Q: What does r²SCAN with HSE06 band edges give for an In-on-Rb antisite defect (In_Rb) in In5 Rb1 S8 (C2/m, #12) (remark: further charges may be stable)?
A: The ZPL energy for electron capture by the +1 charge state is 1.30 eV and the lattice reorganization energy λ (e⁻ capture, initial q = +1) is 1.17 eV.